FePrGe<sub>3</sub>(101) (I4mm, #107), a half layer of Pr termination above Ge; r2SCAN; E<sub>vac</sub> − E<sub>F</sub> 3.07 eV